Simulation summary

## SiO₂ (silica) (space group #122), He at an interstitial site
r²SCAN results
He–host binding energy for a single guest atom: -0.13 eV
partial atomic volume of a single added He atom: 9.1 Å³
change in total magnetic moment of the cell on adding one He atom: 0.00 Bohr magnetons

## La₉Ni₅O₁₉ (space group #42), He at an interstitial site
r2SCAN+U results
He–host binding energy for a single guest atom: -0.19 eV
partial atomic volume of a single added He atom: 1.1 Å³
change in total magnetic moment of the cell on adding one He atom: 0.00 Bohr magnetons

## Ti₃GaC (space group #63), He at an interstitial site
r²SCAN results
He–host binding energy for a single guest atom: -2.56 eV
partial atomic volume of a single added He atom: 3.2 Å³
change in total magnetic moment of the cell on adding one He atom: 0.00 Bohr magnetons

## Pd₄Ge (space group #2), He at an interstitial site
r²SCAN results
He–host binding energy for a single guest atom: -2.81 eV
partial atomic volume of a single added He atom: 11.7 Å³
change in total magnetic moment of the cell on adding one He atom: 0.00 Bohr magnetons

## ZrIrP (space group #62), He at an interstitial site
r²SCAN results
He–host binding energy for a single guest atom: -3.86 eV
partial atomic volume of a single added He atom: 6.7 Å³
change in total magnetic moment of the cell on adding one He atom: 0.00 Bohr magnetons

## Co₉Ge₄B₂ (space group #121), He at an interstitial site
r²SCAN results
He–host binding energy for a single guest atom: -2.74 eV
partial atomic volume of a single added He atom: 5.3 Å³
change in total magnetic moment of the cell on adding one He atom: 0.26 Bohr magnetons

## Ca₂LaRuO₆ (space group #7), He at an interstitial site
r²SCAN results
He–host binding energy for a single guest atom: -1.18 eV
partial atomic volume of a single added He atom: 3.5 Å³
change in total magnetic moment of the cell on adding one He atom: 0.00 Bohr magnetons

## A15 Nb₃Si, He at an interstitial site
r²SCAN results
He–host binding energy for a single guest atom: -3.04 eV
partial atomic volume of a single added He atom: 6.9 Å³
change in total magnetic moment of the cell on adding one He atom: 0.00 Bohr magnetons

## Zr4SiN2 (space group Cmcm), interstitial He
r²SCAN results
He–host binding energy for a single guest atom: -3.06 eV
partial atomic volume of a single added He atom: 5.4 Å³
change in total magnetic moment of the cell on adding one He atom: 0.00 Bohr magnetons

## FeCo₃Ge (space group #63), He at an interstitial site
r²SCAN results
He–host binding energy for a single guest atom: -4.74 eV
partial atomic volume of a single added He atom: 8.4 Å³
change in total magnetic moment of the cell on adding one He atom: 0.21 Bohr magnetons

## YZr₃N₄ (space group #221), He at an interstitial site
r²SCAN results
He–host binding energy for a single guest atom: -3.64 eV
partial atomic volume of a single added He atom: 6.2 Å³
change in total magnetic moment of the cell on adding one He atom: 0.00 Bohr magnetons

## W₂N₃ (ditungsten trinitride) (space group #8), He at an interstitial site
r²SCAN results
He–host binding energy for a single guest atom: -1.32 eV
partial atomic volume of a single added He atom: 2.7 Å³
change in total magnetic moment of the cell on adding one He atom: 0.00 Bohr magnetons